Computed values

Calculations on a cubic HgMgTlY(110) slab (space group F-43m, No. 216) (12.7 Å thick film) with HSE06 hybrid DFT yield a WF of 3.8 eV.

Calculations on a monoclinic C4Hf2NbV(010) slab (space group C2/m, No. 12) (6.3 Å thick film) with DFT (PBEsol) yield a WF of 3.7 eV.

Calculations on a trigonal Cr2O6Y(10-11) slab (space group P-31m, No. 162) (12.7 Å thick film) with DFT (PBEsol) yield a WF of 5.2 eV.

Calculations on the (11-20) surface of AlB2 (space group P6/mmm) (4.5 Å film) with WC (remark: doubtful) yield a WF of 5.0 eV.

With MVS, we obtain for a tetragonal AlAu(110) slab (space group I4/mcm, No. 140) (12.3 Å thick film) a WF of 4.1 eV.

Calculations on a trigonal CHfNNb(11-20) slab (space group P3m1, No. 156) (7.8 Å thick film) with MS1 yield a WF of 3.9 eV.

With HSE06 hybrid DFT, we obtain for an arsenic substitutional on selenium (As_Se) (next to 3 Al) in a sheet of AlInSe3 (2.78% As substitution) (remark: doubtful: the k-mesh, or the interpolation on it, may be too coarse) a WF of 6.7 eV.

With r2SCAN meta-GGA, we obtain for a trigonal Al3Cu2Rh(11-20) slab (space group P-3m1, No. 164) (4.2 Å thick film) a WF of 4.8 eV.

Calculations on a (110) film of Ca4ZrPd5 (about 10 Å thick ({110} on the underlying cubic axes), with La for the outermost Ca) with DFT (PBEsol) yield a WF of 2.9 eV.

With DFT (PBEsol), we obtain for a rhombohedral AgInSn(11-20) slab (space group R3m, No. 160) (5.0 Å thick film) a WF of 4.1 eV.

With DFT-LDA, we obtain for a tetragonal Ti2ZnZr3(110) slab (space group P4/mmm, No. 123) (4.3 Å thick film) a WF of 4.0 eV.

With HSE06 hybrid DFT, we obtain for a (0001) film of FeMn3 (t_film ≈ 12 Å, surface ∥ parent {0001}_hex, Ni replacing the outermost Fe) a WF of 4.6 eV.

Calculations on a tetragonal IrMgSc2(110) slab (space group P4/mmm, No. 123) (17.6 Å thick film) with r2SCAN+SOC yield a WF of 3.5 eV.

Calculations on a tetragonal ordered Sr0.5Ca0.5NbO3(100) slab (space group I-42m, No. 121) (11.2 Å thick film) with vdW-DF-C09 yield a WF of 2.6 eV.

With r2SCAN meta-GGA, we obtain for a rhombohedral CoIrNiRh(11-20) slab (space group R3m, No. 160) (6.6 Å thick film) (remark: doubtful) a WF of 4.5 eV.

With SOGGA, we obtain for a (010) film of IPtSr2 (thickness ≈ 9 Å, indices referred to the ordered cell) a WF of 2.4 eV.